{"compound": "Li2TiO3 (lithium metatitanate)", "space_group": "C2/m", "method": "r2SCAN", "modulus of rigidity [GPa]": 79.9, "modulus of elasticity [GPa]": 196}
{"compound": "RbRuO3", "space_group": "P63/mmc", "method": "r2SCAN", "magnetization M [Bohr magnetons per atom]": 0.00}
{"compound": "Mn2O(PO4)", "space_group": "C2/c", "method": "r2SCAN+U", "density [g/cm^3]": 3.97, "energy above the lowest-energy combination of other phases [meV/atom]": 21}
{"compound": "Cr4As2O9", "space_group": "P321", "method": "r2SCAN+rVV10", "bulk modulus B_0 [GPa]": 57}
{"compound": "lithium chromium vanadium oxide (LiCrVO3)", "space_group": "C2", "method": "PBE+U", "formation energy per atom [eV/atom]": -2.27}
{"compound": "cesium iron sulfide (Cs3Fe4S6)", "space_group": "C2/m", "method": "r2SCAN", "V/N [Å³ per atom]": 25.9}
{"compound": "Mg3N2 (magnesium nitride)", "space_group": "R-3c", "method": "r2SCAN", "formation energy per atom [eV/atom]": -0.87, "experiment": "Mg3N2 (Ia-3): formation enthalpy = -115.2 kcal/mol (298 K)"}
{"compound": "KNaCuAs", "space_group": "Pmma", "method": "PBEsol", "V/N [Å³ per atom]": 23.9}
{"compound": "FeRuP", "space_group": "Pnma", "method": "r2SCAN", "density [g/cm^3]": 8.00, "energy above the lowest-energy combination of other phases [meV/atom]": 10, "E_coh per atom [eV/atom]": 5.20, "electronic DOS g(E_F) [per eV per atom]": 0.19}
{"compound": "EuHPO4", "space_group": "P21/m", "method": "r2SCAN+rVV10", "density [g/cm^3]": 4.97, "energy above the lowest-energy combination of other phases [meV/atom]": 31, "E_coh per atom [eV/atom]": 5.39}
{"compound": "lanthanum chromium technetium oxide (La5Cr3Tc3O18)", "space_group": "Cm", "system": "double counting: following, kelvin: 600", "method": "PBEsol+DMFT at 600 K, paramagnetic", "DMFT bandgap E_g in the PM phase [eV]": 1.7, "maximum single-axis long-lived local moment of the paramagnetic phase from DMFT [μB]": 2.9, "maximum root-mean-square z component of the instantaneous local moment in DMFT [μB]": 3.03}
{"compound": "KNaNi2O4", "space_group": "Cmcm", "method": "r2SCAN+U", "density [g/cm^3]": 4.69}